Calculated properties

Calculations on Hf₃ZrMn₂ in P4/mmm with r2SCAN yield a Neel temperature of 928 K, a mean field temperature of 1160 K, a Curie Weiss temperature of 810 K and a slowest magnon speed of 23 km/s.
With r2SCAN, we obtain for VCrPd in P4/nmm (remark: The state that began with all its spins parallel has lost its moments, and lies 98 meV per spin above this order in r2SCAN, which is far less than parallel spins do in the model. So its spins don't follow the model, and none of these values can be relied on) a Neel temperature of 1650 K, a mean field temperature of 2880 K, a Curie Weiss temperature of -4140 K, a magnon bandwidth of 802 meV, a fastest magnon speed of 160 km/s and a slowest magnon speed of 100 km/s.